DFT results

RPBE on r2SCAN geometries run on TiSi [Pnma], dissolved Nb, rich limits set by the pure elements or spontaneous vacancies, ignoring other compounds (remark: not checked against measurements; this route is in doubt) finished: equilibrium activation energy of diffusion as an interstitial, from its most stable site (Ti-rich) = 6.20 eV, equilibrium activation energy of diffusion as an interstitial, from its most stable site (Si-rich) = 7.68 eV
r2SCAN+rVV10 run on SiMe3Cl adsorbed on Si(111), with one F on each top Si atom, coverage 0.87 per nm², intact (remark: an idealized termination) finished: net Bader charge on the adsorbate = 0.03 e, vacuum level shift on adsorption = -0.36 eV
r2SCAN-D4//rev-vdW-DF2 run on solid Cd(tmeda)(C8H4F3O2S)2 (C8H4F3O2S has SMILES O=C(C=C([O-])C(F)(F)F)c1cccs1), molecular crystal, space group P21/c, 4 formula units per primitive cell (remark: the same calculation in rev-vdW-DF2 missed its lab check on differences between like compounds) finished: static sublimation energy (no vibrations) = 177.1 kJ/mol, sublimation enthalpy at 298 K (estimated as the static energy minus 2RT) = 172.2 kJ/mol, D4 dispersion part of the static sublimation energy = 107.3 kJ/mol
GGA-PBEsol run on a 2-atom Sb cluster on monolayer 1T-PtSe2, lowest form found, unreacted with the surface (remark: the same calculation in r2SCAN+rVV10 missed its lab check; the intact adatom is only metastable) finished: binding energy per atom against isolated adatoms (positive if bound) = 1.14 eV, energy to detach one atom as an isolated adatom = 2.28 eV
rev-vdW-DF2//r2SCAN+rVV10 run on bulk crystalline ScF3 [Pm-3m], etch reaction ScF3(s) + CH3CN(g) → ScF3(CH3CN)(g) (remark: only r2SCAN+rVV10 has a lab check's verdict) finished: overall reaction energy per atom removed = 2.04 eV
r2SCAN+rVV10//rev-vdW-DF2 run on reaction Ni(iPr-amd)2* → Ni(iPr-amd)* + iPr-amd* on Al/Ni-terminated NiAl(110) precovered with 4.9 C2H5 per nm², 1.64 nm² cell, iPr-amd: N,N'-diisopropylacetamidinate (remark: the same calculation in rev-vdW-DF2 missed its lab check on clean surfaces' barriers; the barrier may be too high, as the path starts above the reactants' lowest state; the clean surface was searched harder than the layer; it binds differently on the clean surface) finished: energy of the transition state less that on the clean surface, both relative to the gas = 4.17 eV
r²SCAN run on molybdenum [Im-3m], Ag_Mo-O_i pair, 108-site supercell finished: Ag-O distance (in the most stable configuration found) = 2.61 Å
PBEsol on r2SCAN geometries run on interstitial W solute atom in amorphous Si:H with c_H = 10 at.%, charge 0, mean over cells' lowest sites (remark: not checked against measurements; a learned potential made the glass; this method may prefer other sites) finished: solution energy (against bulk W) = -0.17 eV, solution energy (against a free W atom) = -9.32 eV